1. monoclinic ordered BaPt<sub>3</sub>Sn<sub>0.5</sub>Ge<sub>0.5</sub> (C2/m), neutral missing Ba atom, supercell of 30 atoms: DFT (r2SCAN) near-Fermi-level density of states (DOS, window half-width ≈ 0.4 eV) 0.296 states/eV per atom
2. orthorhombic Nb<sub>3</sub>As<sub>2</sub>P (Imm2), (010) face, 5.1 Å thick film: GAM near-Fermi-level density of states (DOS, window half-width ≈ 0.2 eV) 0.915 states/eV per atom
3. orthorhombic calcium yttrium selenide CaY<sub>2</sub>Se<sub>4</sub> (Imma), (110) face, 8.7 Å thick film: HSEsol+SOC calculated minimum direct energy gap 2.378 eV
4. monoclinic PdTeSe (P2<sub>1</sub>/m), (010) face, 7.8 Å thick film: hybrid DFT (HSE06) work function Φ 4.76 eV
5. tetragonal yttrium silver telluride YAgTe<sub>2</sub> (P-42<sub>1</sub>m): DFT-PBEsol B<sub>0</sub> 46 GPa
6. tetragonal SnAs (tin arsenide) (I4mm), (100) face, 9.9 Å thick film: r2SCAN+rVV10 work function Φ 4.96 eV
7. tetragonal copper cobalt telluride CuCo<sub>2</sub>Te<sub>4</sub> (I4<sub>1</sub>/amd), neutral Cu self-interstitial, 28-atom supercell, elemental reference states: hybrid DFT (HSE06) (remark: doubtful: it includes the strain energy of another functional's geometry) formation energy E<sub>f</sub> 0.53 eV
8. tetragonal Ir-Cu compound Ir<sub>3</sub>Cu (P4/mmm), neutral missing Cu atom, supercell of 32 atoms: r2SCAN+SOC near-Fermi-level density of states (DOS, window half-width ≈ 0.4 eV) 0.806 states/eV per atom
9. monoclinic ordered NaSbSe<sub>0.5</sub>S<sub>1.5</sub> (Pm): DFT-PBEsol conduction-band effective mass 0.21 m_e
10. LaRu2Sb2 (P4/nmm), neutral La vacancy, 30-atom cell, from the pure elements: optB88-vdW (remark: doubtful: it includes the strain energy of another functional's geometry) formation energy E<sub>f</sub> 4.32 eV
11. orthorhombic magnesium tantalum nitride Mg<sub>2</sub>TaN<sub>3</sub> (Cmc2<sub>1</sub>), (100) face, 10.1 Å thick film: TASK ionization energy 4.58 eV
12. tetragonal Mg-Co-Al compound MgCo<sub>3</sub>Al<sub>2</sub> (P4/mmm), (110) face, 8.1 Å thick film: PBEsol+DMFT largest persistent d-electron local moment in the paramagnet 0.678 Bohr magnetons, maximum equal-time d-shell moment 1.415 Bohr magnetons, quasiparticle mass enhancement factor m*/m<sub>b</sub> 1.957
13. orthorhombic lanthanum gold sulfide LaAuS<sub>2</sub> (Pmma), neutral missing Au atom, 32-atom supercell, elemental reference states: hybrid DFT (HSE06) (remark: doubtful: it includes the strain energy of another functional's geometry) formation energy E<sub>f</sub> 1.56 eV
14. rhombohedral tantalum vanadium molybdenum carbide TaVMoC<sub>2</sub> (R3m), neutral missing Mo atom, supercell of 35 atoms: DFT-PBEsol near-Fermi-level density of states (DOS, window half-width ≈ 0.4 eV) 0.522 states/eV per atom
15. CsSrCl3 (P4/mbm), (100) surface, 7.8 Å film: hybrid DFT (HSE06) mean nearest-neighbour (NN) spacing 2.926 Å, film thickness (nucleus to nucleus) 6.857 Å, shortest interatomic contact 2.739 Å
16. orthorhombic titanium ruthenium nickel germanide Ti<sub>2</sub>RuNiGe<sub>2</sub> (Pmn2<sub>1</sub>), (100) face, 3.8 Å thick film: DFT-PBEsol γ<sub>surf</sub> 2.04 J m-2
17. monoclinic iron mercury oxide FeHgO (C2/m), (100) face, 4.3 Å thick film: MGGAC (remark: doubtful) ionization energy 4.67 eV
18. tetragonal vanadium tungsten molybdenum silicide VW<sub>2</sub>MoSi<sub>8</sub> (P4/mmm): r2SCAN+SOC near-Fermi-level density of states (DOS, window half-width ≈ 0.4 eV) 0.218 states/eV per atom
19. tetragonal ordered CsNaSe<sub>0.5</sub>Te<sub>0.5</sub> (P4mm): DFT-PBEsol a-axis lattice constant 5.081 Å, cell length c 8.325 Å, calculated density 4.005 g/cm3, mean nearest-neighbour (NN) spacing 3.246 Å, average distance between Cs and its 9 nearest neighbours 3.818 Å
20. monoclinic lanthanum titanium oxide LaTi<sub>3</sub>O<sub>7</sub> (P2<sub>1</sub>/m), S at the O position (site 5 of 7), site fraction 1/28: WC (remark: doubtful: the average over energy may be far from the value at the Fermi level itself, and can even change the other way) near-Fermi-level density of states (DOS, window half-width ≈ 0.4 eV) 0.316 states/eV per atom
21. monoclinic Pd<sub>2</sub>AsTe (P2<sub>1</sub>/c), (010) face, 12.9 Å thick film: DFT (r2SCAN) work function Φ 5.05 eV
22. tetragonal potassium magnesium antimonide KMg<sub>4</sub>Sb<sub>3</sub> (P4/mmm), Ag at the Mg position, site fraction 1/16: PBEsol+U calculated largest energy gap near the Fermi level 0.672 eV, calculated HOMO-LUMO gap 0.000 eV
23. Sn2Ge3STe4 (Cm): DFT-PBEsol photon energy at which the absorption coefficient reaches 10 μm⁻¹ 0.763 eV, optical reflectivity at a wavelength of 589 nm 74.56 %, index of refraction at 589 nm 3.643, extinction coefficient at 589 nm 5.976, index of refraction at 193 nm 1.002, extinction coefficient at 193 nm 2.031
24. monoclinic zirconium niobium iron phosphide Zr<sub>3</sub>NbFe<sub>4</sub>P<sub>4</sub> (Pm): mBEEF ΔE<sub>f</sub> -0.93 eV atom⁻¹